* rhombohedral As2Te3: r2SCAN+rVV10 total magnetic moment per atom 0.00 μ_B/atom